1. glassy Zn–In–Ge–O (15.4 at.% Zn, 13 at.% In, 12.2 at.% Ge and 59.3 at.% O): r²SCAN with HSE06's shift (remark: a learned potential made the glass) refractive index at 633 nm 1.979
2. glassy SiN:H (39 at.% Si, 40 at.% N and 21 at.% H, 2.855 g/cc): r²SCAN with HSE06's shift (remark: a learned potential made the glass; this method failed a lab check: refractive index) refractive index at 633 nm 2.206
3. glassy Zn–Ge–Si–O (20 at.% Zn, 10.4 at.% Ge, 9.6 at.% Si and 60 at.% O): r²SCAN with HSE06's shift (remark: a learned potential made the glass) refractive index at 633 nm 1.784
4. glassy Sn–Hf–O (26.3 at.% Sn, 7 at.% Hf and 66.7 at.% O): r²SCAN with HSE06's shift (remark: a learned potential made the glass) refractive index at 633 nm 2.067